{"compound": "ZrPt", "space_group": "Cmcm", "method": "revPBE+D3", "lattice parameter along the a axis [Å]": 3.349, "b lattice parameter [Å]": 10.273, "c [Å]": 4.289}